Calculated properties

Compound, Space group, Method, Theoretical band-gap energy [eV]
GeSi5, P3m1, LDA, 0.41
MgSrZn2O4, No. 121, DD-PBE0, 3.50